SiH3N(CH3)2 adsorbed on Si-terminated PtSi(011) (axes b < a < c) precovered with 3.8 CH3 per nm², supercell area of 1.58 nm²; rev-vdW-DF2; net Bader charge of the adsorbate: -0.04 e; adsorption-induced work function shift Δφ: -0.66 eV; highest harmonic wavenumber of the adsorbate: 3061 cm⁻¹
H diffusion along the coherent interface of Ir(111) with Ru(0001), commensurate 1:1 supercell, rotated 0°, with Ru strained 0.5%/0.5%; RPBE (remark: the same calculation in r2SCAN missed its lab check; an idealized interface; the defect probably lies lower away from the interface); ΔE_seg (reference: most stable solute site in bulk Ir, negative = segregation favored): -0.33 eV
silicon (100) surface in the 2×1 reconstruction with one chlorine atom bonded to each dimer atom, C atom (in C8H24N4Zr; bonded to 3 H and N; one of 8 alike) of reacted Zr(NMe2)4 (split into C6H18ClN3Zr (with Cl from the slab, with no bond to the surface) and C2H6N (on Si)), at a coverage of 0.85/nm²; HSE06 ΔSCF on r2SCAN+rVV10 geometries (remark: not checked against measurements; other products may be lower); carbon 1s core-level binding-energy shift relative to gas-phase TDMAZ C bonded to 3 H and N, averaged over 8 atoms: 0.09 eV
V adatom on a free-standing 1T-HfSe₂ monolayer containing a single top-layer Se vacancy, at the saddle point for penetration through the sheet; r2SCAN+rVV10; out-of-plane position relative to the sheet centre plane: 0.07 Å; Bader partial charge of vanadium: 0.88 e; d_min(V–Se): 2.48 Å; d_min(V–Hf): 2.69 Å; structural deformation energy of the sheet: 2.40 eV
gaseous GeH2(NMe3), name: dihydrido(trimethylamine)germanium; G0W0@ωB97X-D3(BJ)//ωB97X-D3(BJ); binding energy of occupied level 1, counted from the highest, with levels of like energy grouped: 7.6 eV; binding energy of occupied level 2, counted from the highest, with levels of like energy grouped: 10.2 eV; binding energy of occupied level 3, counted from the highest, with levels of like energy grouped: 10.9 eV; binding energy of occupied level 4, counted from the highest, with levels of like energy grouped: 13.8 eV; binding energy of occupied level 5, counted from the highest, with levels of like energy grouped: 14.1 eV; binding energy of occupied level 6, counted from the highest, with levels of like energy grouped: 15.0 eV
zirconium silicate (ZrSiO₄) [#141], Al(Si)-P(Si) pair, most favourable atomic arrangement for each defect charge; r2SCAN meta-GGA (remark: the pair may not be bound; not checked against measurements); relaxation volume (charge state -2, electron reservoir at the VBM): 11.0 Å3; relaxation volume of the defect with charge -2, electron chemical potential at the CBM: 2.2 Å3; dE_f/dε_∥ ((001) biaxial strain, tension positive, charge state -2, E_F = E_VBM): -62 meV/%; strain derivative of the defect formation energy for uniaxial stress along [100] (tensile strain positive), charge state -2, E_F at the VBM, minimum over defect orientations: -41 meV/%; maximum strain derivative of the defect formation energy over orientations, uniaxial tension along [100], charge state -2, Fermi level at the VBM: -19 meV/%
amorphous InGaO_x (In/Ga = 1/2), O atom (neighbours Ga at 1.83 Å (which has 4 O), In at 2.08 Å (5 O), In at 2.20 Å (6 O)), sample 3, generated by quenching, no defect introduced; HSE06 ΔSCF on r2SCAN geometries (remark: not checked against measurements; a learned potential made the glass); core-electron binding energy shift ΔCEBE of O 1s from the O mean in the defect-free film: -0.55 eV
bromellite (beryllium oxide), Ir(Be) defect; r2SCAN meta-GGA; closest iridium–oxygen distance, charge state +3: 1.84 Å; Δr(Ir) from the lattice site, q = +3: 0.27 Å; closest iridium–oxygen distance, charge state +2: 1.90 Å; Δr(Ir) from the lattice site, q = +2: 0.30 Å; closest iridium–oxygen distance, charge state +1: 1.98 Å; Δr(Ir) from the lattice site, q = +1: 0.26 Å
the reaction N2H4* → NH2NH* + H* on Rh(111) precovered with 1.9 (MeCp) per nm², 1.57 nm² cell; rev-vdW-DF2 (remark: this method missed its lab check on clean surfaces' barriers); activation energy (E_a) relative to the adsorbed reactant state: 0.71 eV; reverse barrier height, E_b,rev, from products at infinite separation on the surface: 1.12 eV
gaseous SiCl(OMe)2, name: chlorodimethoxosilicon; binary-encounter-Bethe (BEB) theory on G0W0 levels//ωB97X-D3(BJ) (remark: not checked against measurements); electron-impact ionization rate constant (Maxwellian EEDF, T_e = 2 eV): 3.4e-16 m³/s; electron-impact ionization rate constant (Maxwellian EEDF, T_e = 3 eV): 2.8e-15 m³/s; electron-impact ionization rate constant (Maxwellian EEDF, T_e = 5 eV): 1.9e-14 m³/s; electron-impact ionization rate constant (Maxwellian EEDF, T_e = 10 eV): 1e-13 m³/s
non-crystalline In–Ga–Zn oxide with [In]:[Ga]:[Zn] = 1:2:1, Ga atom (bonded to 4 O at 1.82 to 1.85 Å) (the lower in coupling of 2 such), sample 6, generated by quenching, no defect introduced; HSE06 on r2SCAN geometries (remark: such values missed their lab check; a learned potential made the glass); C_Q (e²qQ/h) of ⁷¹Ga: 11.3 MHz
quartz (silica) [#154], Zr(Si)-Fᵢ pair, charge 0, spin 1/2, about C1 symmetry, nucleus: Si with 4 O at 1.60 to 1.67 Å, 1.67 Å from the atom with the most spin; DD-PBE0 on HSE06 geometries (remark: the isotropic part lacks core polarization); isotropic hyperfine constant a(²⁹Si): 23.4 MHz; A_dip(²⁹Si) (A∥ = A_iso + 2A_dip): -0.89 MHz
monoclinic hafnia, Ba(Hf)-Ta(Hf) pair, net spin moment: 0 μB for charge +1, 1 μB for charge 0; DD-r2SCAN (remark: one charge is never the lowest (negative U)); (0/+1) CTL above the VBM: 1.77 eV; (0/+1) CTL below the CBM: 4.81 eV
4H-silicon carbide, Mg(Si)-Cᵢ pair, Si k-site, spin moment 0 μB at q = +2, 1 μB at q = +1, not the ground-state structure at q = +1 but a metastable one; HSE06 hybrid DFT (remark: the same atoms are lower as another defect; such values missed their lab check); energy released on relaxing charge state +2 from the equilibrium geometry of charge state +1 to its own: 0.55 eV; HR factor, q = +2, starting at the q = +1 geometry: 10; effective mode energy in charge state +2, one-dimensional +2/+1 configuration coordinate: 49 meV; energy released on relaxing charge state +1 from the equilibrium geometry of charge state +2 to its own: 0.52 eV; HR factor, q = +1, starting at the q = +2 geometry: 9.5; effective mode energy in charge state +1, one-dimensional +2/+1 configuration coordinate: 49 meV
bare (100) surface of ZrN, ordered monolayer of the amine C8H19N (R-NH2 → RNH2*, R = octyl), molecules packed at 3.82 per nm², 2 to a cell; rev-vdW-DF2; number of gauche defects in the tails: 0 per cell; avg. no. of bonds to substrate: 1 per molecule; mean d(N_mol–Zr_surf): 2.46 Å
the reaction CHCHCHCHCH* + O* → CHCHCHCHC* + OH* on Pt(111); harmonic transition-state theory on rev-vdW-DF2 (remark: this method missed its lab check on barriers); log10 of the forward rate constant in s⁻¹ at 200 °C, per site at unit coverages: 0.8; log10 of the forward rate constant in s⁻¹ at 300 °C, per site at unit coverages: 3.0; log10 of the forward rate constant in s⁻¹ at 400 °C, per site at unit coverages: 4.5; base-10 logarithm of the per-site reverse rate constant in s⁻¹ at 300 °C and unit coverages: 1.9
copper dialuminide (CuAl₂) [#140], free-standing (110) slab, 4.8 nm thick,, [11̄1̄] transport at 300 K, 45-atomic-layer slab with two Al-terminated surfaces, each cleaved 1.35 Å above the underlying Al layer; PBEsol on rescaled r2SCAN geometries (remark: not checked against measurements); G_ball/W (ΔE_F = -0.2 eV): 49.0 G₀/nm; G_ball/W (ΔE_F = -0.1 eV): 49.0 G₀/nm; G_ball/W (ΔE_F = +0.1 eV): 48.8 G₀/nm; G_ball/W (ΔE_F = +0.2 eV): 47.6 G₀/nm
amorphous In-Ga oxide (In:Ga = 3:1), Ga atom (bonded to 6 O; 2.41 Å from the defect) at interstitial H (charge -1; as a hydroxyl; nearest metals Ga at 2.4 Å, In at 2.6 Å, In at 2.7 Å, In at 2.8 Å and In at 2.9 Å); r2SCAN meta-GGA (remark: such values missed their lab check; a learned potential made the glass; metals trap two of the electrons, and in HSE06 such forms are almost never as stable as charge +1; includes a lasting rearrangement of the glass); C_Q (e²qQ/h) of ⁷¹Ga: 19.8 MHz; electric field gradient asymmetry parameter: 0.51
dissociation of adsorbed N2H4 into adsorbed NH2NH and H on Cl-precovered Ru(0001) (5.9 Cl atoms per nm²), 1.02 nm² cell; harmonic transition-state theory on RPBE//rev-vdW-DF2 (remark: any barrier to entering the layer is left out); decadic logarithm of the reactive sticking coefficient at 300 °C in the absence of blocking by the layer: -6.6
Ge(100)-(2×1), with one SH and one H on each dimer, and every SH on the same side of the row, etch step (*Ge)2(*GeH)Ge(SH) + HCl(g) → (*Ge)2(*GeH)GeCl + H2S(g) (HCl replacing SH), at the Ge that starts bonded to S at 2.27, Ge at 2.45, Ge at 2.46 and Ge at 2.51 Å, whose 2.27 Å bond breaks, 1.28 nm² cell; transition-state theory on r2SCAN+rVV10 (remark: this method missed its lab check on barriers); log base 10 of the number of barrier crossings per second per open site from the gas at 25 °C and 1 Torr: -5.5; log base 10 of the number of barrier crossings per second per open site from the gas at 250 °C and 1 Torr: -2.1; log base 10 of the number of barrier crossings per second per open site from the gas at 600 °C and 1 Torr: -0.3; common logarithm of the rate coefficient in s⁻¹ for crossing the barrier from the adsorbed state at 25 °C: -1.7; common logarithm of the rate coefficient in s⁻¹ for crossing the barrier from the adsorbed state at 250 °C: 4.3; common logarithm of the rate coefficient in s⁻¹ for crossing the barrier from the adsorbed state at 600 °C: 7.4
aqueous [Cr(C₃H₄N₂)₂(H₂O)₄]³⁺ ion, octahedral, quartet, ligand bound by 2 ring N, protonated at ring N ×2; ligand, in any protonation state: pyrazole; B3LYP-D4/C-PCM with no outer waters; largest harmonic vibrational wave number ν̃: 3788 cm⁻¹
Al(CH₃)₃ adsorbed on Al-terminated Al₃Ti(110) precovered with 8.6 Br per nm², supercell area of 1.4 nm²; rev-vdW-DF2 (remark: the surface itself rearranges; the layer rearranges into a lower form than its reference; an adsorbed state may be short-lived; it may split as it lands; the layer has a lower arrangement that the search missed; may include a further rebuilding of the surface); maximum Al–C bond distance in the adsorbate: 1.98 Å
surface reaction SiF₂N(CH₃)₂_ads → N(CH₃)₂_ads + SiF₂_ads at the Co/Si-terminated (110) surface of CoSi₂; rev-vdW-DF2 (remark: this method missed its lab check; the saddle has no imaginary mode on a rigid slab); activation energy (E_a) relative to the adsorbed reactant state: 0.69 eV
borosilicate glass with four B to 15 Si (modelled as Si30B8O72), one N2 molecule, at one cell's bottleneck, in a ring of 7 Si, 3 B and 10 O atoms, centred 2.42 Å from the nearest atom of the undisturbed glass, closest contact N to B 2.66 Å; transition-state theory on r2SCAN+rVV10 (remark: not checked against measurements; the glass is a bond-switching model; uncertain by an order of magnitude or more; a real film may be far more permeable); log10 of that cell's dilute-gas permeability in mol/(m s Pa) at 200 °C: -18.3; log10 of that cell's dilute-gas permeability in mol/(m s Pa) at 400 °C: -17.0; log10 of that cell's dilute-gas permeability in mol/(m s Pa) at 900 °C: -15.6